First-principles data

* calcium metagermanate (Cmcm): py-sc-fermi, on r2SCAN's energies with HSE06's band edges depth of EF below the CBM at 300 K 1.55 eV, log10 of the dissolved donor concentration in cm⁻³ 16.9